crystal  symmetry  case  method  remark  result
Dy<sub>4</sub>Mg<sub>3</sub>Co<sub>2</sub>  P2/m, No. 10  -  PBEsol+DMFT at 600 K with a fixed double counting, paramagnetic  4f levels left out; 4f moments left out  gap in the paramagnetic DMFT spectral function 0.0 eV; DMFT mass enhancement 1.19; Sommerfeld constant per formula unit calculated within DMFT 24.7 mJ/(mol K²); largest equal-time local moment along one axis in DMFT 1.43 μ_B; largest screened local moment along one axis from paramagnetic DMFT 0.27 μ_B
Ca2ScTaO6  P21/c  -  DFT-HSE06  -  calculated minimum direct band gap 5.46 eV; calculated band gap in the presence of spin-orbit coupling 5.40 eV
Y<sub>2</sub>V<sub>2</sub>O<sub>7</sub>  Fd-3m, No. 227  -  r2SCAN+rVV10  -  enthalpy of formation -3.3 eV atom⁻¹
IrAsTe  P213  -  HSE06, with r2SCAN's spin-orbit correction  -  calculated absorber band gap in the cell 1.43 eV
WCr<sub>22</sub>C<sub>6</sub>  Fm-3m, No. 225  -  DFT-r2SCAN  -  bulk modulus 104 GPa
YBiTe3  R3m  -  r2SCAN+rVV10  -  bulk modulus 30 GPa
LiBrO<sub>4</sub>·3H<sub>2</sub>O  P6<sub>3</sub>mc, No. 186  -  DFT-HSE06  -  calculated minimum direct band gap 5.63 eV; calculated band gap in the presence of spin-orbit coupling 5.60 eV
EuSnI<sub>4</sub>  P2<sub>1</sub>, No. 4  -  DFT-r2SCAN  the magnetic order is undecided  magnetic moment 1.2 μ_B/atom
SrCu<sub>2</sub>S<sub>2</sub>  P-3m1, No. 164  -  DFT-r2SCAN  -  magnetic moment 0.0 μ_B/atom
K<sub>3</sub>Sb  P6<sub>3</sub>/mmc, No. 194  -  diffusion Monte Carlo on cohesion (with LDA's fixed nodes, against r2SCAN)  -  ΔE<sub>coh</sub> (DMC − DFT) 0.01 eV atom⁻¹
2H delafossite CuAlO<sub>2</sub>  -  -  r2SCAN+U+rVV10  -  shear modulus G 84 GPa; tensile modulus 219 GPa
YIn<sub>2</sub>Sn  P4/mmm, No. 123  -  r2SCAN+rVV10  -  density 7.36 g/cm³; E<sub>compound</sub> − E<sub>competing</sub> phases 9 meV per atom; atomisation energy per atom 3.81 eV atom⁻¹; Fermi-level density of states 0.45 per eV per atom
Te<sub>2</sub>O<sub>3</sub>F<sub>2</sub>  P-1, No. 2  -  r2SCAN+rVV10  -  bulk modulus 34 GPa
Y<sub>2</sub>GaGe<sub>2</sub>  Immm, No. 71  -  DFT-r2SCAN  -  magnetic moment 0.0 μ_B/atom
Ti<sub>3</sub>GeC  Cmcm, No. 63  -  DFT-r2SCAN  -  bulk modulus 167 GPa
HfPdAs  P-62m  (11-21) surface  DFT-r2SCAN  -  surface energy γ 1.1 J/m^2